At the MACE-MPA-0+D3(BJ) (machine-learned potential) level, Ge₂O₇ScY (C2) shows a bulk elastic modulus of 131 GPa. According to PBEsol, Ti5Co4Pt (P4/mmm) has a formation energy from the elements of -0.50 eV atom⁻¹.